Calculated properties

According to transition-state theory on ωB97M-V//r2SCAN+rVV10, the reaction H* + H* → H2(g) (recombinative desorption) with one atom from each of two neighbouring top atoms that aren't dimerised (SiH-H and SiH-H) on H-covered Si(001)-2×1, strained by −1.5% in its plane (2.29 nm² cell) (remark: r2SCAN+rVV10 missed its lab check on barriers; a lower path may exist) has a log10 of k in 1/s for the activated step at a temperature of 400 °C of -8.3, a log10 of k in 1/s for the activated step at a temperature of 600 °C of -3.3, a log10 of k in 1/s for the activated step at a temperature of 800 °C of -0.2 and a log10 of k in 1/s for the activated step at a temperature of 1000 °C of 2.0.

At the transition-state theory on r2SCAN+rVV10 level, the etch step (*O)3Si(OH) + HF(g) + HF(g) → (*O)2SiF(OH) + *OH + HF(g) (HF breaking the Si-O back bond, with a second HF as the proton's relay) on a-SiO₂ slab carrying 1.4 free OH per nm² of surface (reacting Si initially has O nearest neighbors at 1.62, 1.63, 1.65 and 1.66 Å and loses its bond to the one at 1.66 Å, 1.45 nm² cell) (remark: this method missed its lab check on barriers; a higher saddle may lie on the way; a lower adsorbed state, with the proton already passed, may exist; one patch of a glass that a learned potential made; one site of one small amorphous model; the surface is metastable, as it has a lower form) shows a log10(k/s⁻¹) for barrier crossing from the adsorbed state at 25 °C of -2.6, a log10(k/s⁻¹) for barrier crossing from the adsorbed state at 250 °C of 4.0 and a log10(k/s⁻¹) for barrier crossing from the adsorbed state at 600 °C of 7.5.

At the transition-state theory on HSE06-D3(BJ)//r2SCAN+rVV10 with a ωB97M-V cluster correction level, the reaction CH3* + H* → CH4(g) (recombinative desorption) at the two atoms of the upper terrace's last dimer (Ge-CH3 and Ge-H) on otherwise hydrogen-covered silicon (001)-(2×1) surface with SB steps in the rebonded configuration (4.73 nm² supercell) (remark: r2SCAN+rVV10 missed its lab check on barriers) shows a log10 of k in 1/s for the activated step at a temperature of 400 °C of -6.3, a log10 of k in 1/s for the activated step at a temperature of 600 °C of -1.8, a log10 of k in 1/s for the activated step at a temperature of 800 °C of 1.1 and a log10 of k in 1/s for the activated step at a temperature of 1000 °C of 3.1.